[DFT (r2SCAN)] alpha-quartz SiO2 (P3221), C on Si's site next to interstitial Na, charge +1, C1 symmetry, local vibrational mode: the highest of 5, in a phonon gap (remark: its lab check passed, but had no case like this): harmonic wavenumber = 1022 cm⁻¹, harmonic wavenumber ν̃ with the defect's carbon-12 atom replaced by carbon-13 = 1016 cm⁻¹, harmonic vibrational wavenumber after ¹⁶O → ¹⁸O isotopic substitution of one O atom near the defect = 1009 cm⁻¹
[DFT-PBEsol] (2×1) Si(001) with H termination everywhere else, band of the O-H stretch of OH bonded to Ge (one mode per cell) at the reacting site after the step H2O(g) → OH* + H* (at the two atoms of one dimer (bare Ge and bare Ge)), computational cell 2.4 nm² in area (remark: the product may have lower forms): harmonic wavenumber = 3685 cm⁻¹